First-principles data

crystal	space group	theory	result	measured
NiUO4	Imma	r2SCAN+U+rVV10	density 8.39 g/cm^3; E_compound − E_competing phases -8 meV/atom	-
MgTe2O5	Pbcn	r2SCAN+rVV10	density 5.21 g/cm^3; E_compound − E_competing phases 12 meV/atom; cohesive energy 4.29 eV atom⁻¹	-
ordered Sc2Se0.5S2.5	C2/m	DFT-r2SCAN	density 3.14 g/cm^3; E_compound − E_competing phases 95 meV/atom; cohesive energy 5.39 eV atom⁻¹	-
Sc5MgAl3	P6_3/mcm	DFT-r2SCAN	density 2.91 g/cm^3; E_compound − E_competing phases 13 meV/atom; cohesive energy 3.98 eV atom⁻¹; electronic DOS g(E_F) 0.71 per eV per atom	-
Sr4SiAs4	P-43n	r2SCAN+rVV10	density 4.39 g/cm^3; E_compound − E_competing phases -51 meV/atom; cohesive energy 4.00 eV atom⁻¹	-
zinc-blende gallium antimonide	-	DFT (LDA)	density 5.75 g/cm^3; E_compound − E_competing phases -127 meV/atom	density 5.6137 g/cm³ (single crystal, 298 K)
V3Si2	P4/mbm	DFT-PBEsol	density 5.42 g/cm^3; E_compound − E_competing phases 87 meV/atom; electronic DOS g(E_F) 0.98 per eV per atom	-
KMg3Ga8	P3m1	DFT-r2SCAN	density 4.68 g/cm^3; E_compound − E_competing phases 159 meV/atom; cohesive energy 2.42 eV atom⁻¹; electronic DOS g(E_F) 0.35 per eV per atom	-
Ni2Sn	P6_3/mmc	DFT-r2SCAN	density 9.61 g/cm^3; E_compound − E_competing phases 84 meV/atom; cohesive energy 4.28 eV atom⁻¹; electronic DOS g(E_F) 0.60 per eV per atom	-
Ca2TiPt7P3	I-4m2	DFT-r2SCAN	density 12.04 g/cm^3; E_compound − E_competing phases -24 meV/atom; cohesive energy 5.57 eV atom⁻¹; electronic DOS g(E_F) 0.41 per eV per atom	-
NaSn2Te3	Pnma	r2SCAN+rVV10	density 5.74 g/cm^3; E_compound − E_competing phases 9 meV/atom; cohesive energy 3.08 eV atom⁻¹; electronic DOS g(E_F) 0.35 per eV per atom	-
ordered TiGe0.75Si0.25	P2_1/m	DFT-PBEsol	density 5.92 g/cm^3; E_compound − E_competing phases 28 meV/atom; electronic DOS g(E_F) 0.23 per eV per atom	-
Tb3PSe2	Immm	DFT-r2SCAN	density 7.76 g/cm^3; E_compound − E_competing phases 4 meV/atom; electronic DOS g(E_F) 0.35 per eV per atom	-
Li16Tl15Zn16PdS32	P1	r2SCANh	density 5.33 g/cm^3; E_compound − E_competing phases 56 meV/atom	-
LiGeTaO5	P21/c	DFT-r2SCAN	density 5.63 g/cm^3; E_compound − E_competing phases 5 meV/atom; cohesive energy 5.97 eV atom⁻¹	-
Li3BaMnN3	R-3	DFT-r2SCAN	density 4.19 g/cm^3; E_compound − E_competing phases 25 meV/atom; cohesive energy 3.74 eV atom⁻¹	-
CaRhBi2	P4/nmm	DFT (LDA)	density 9.78 g/cm^3; E_compound − E_competing phases 16 meV/atom; electronic DOS g(E_F) 0.66 per eV per atom	-
ScZr2N2	Immm	DFT-r2SCAN	density 5.84 g/cm^3; E_compound − E_competing phases 106 meV/atom; cohesive energy 6.59 eV atom⁻¹; electronic DOS g(E_F) 0.57 per eV per atom	-
Ag3TeS	P-1	r2SCAN+rVV10	density 7.36 g/cm^3; E_compound − E_competing phases 57 meV/atom; cohesive energy 3.05 eV atom⁻¹; electronic DOS g(E_F) 0.33 per eV per atom	-
HfSnO3	R-3	r2SCAN+rVV10	density 6.74 g/cm^3; E_compound − E_competing phases 149 meV/atom; cohesive energy 6.50 eV atom⁻¹	-
InI2Br	P1	r2SCAN+rVV10	density 5.07 g/cm^3; E_compound − E_competing phases 8 meV/atom; cohesive energy 2.50 eV atom⁻¹	-
Ag8PdGa7O16	C2/m	DFT-HSE06	density 7.28 g/cm^3; E_compound − E_competing phases 13 meV/atom	-
PSe	P2_1/c	r2SCAN+rVV10	density 3.46 g/cm^3; E_compound − E_competing phases -24 meV/atom; cohesive energy 3.21 eV atom⁻¹	-
LaSbS3	Pnma	DFT-r2SCAN	density 4.99 g/cm^3; E_compound − E_competing phases 41 meV/atom; cohesive energy 4.44 eV atom⁻¹	-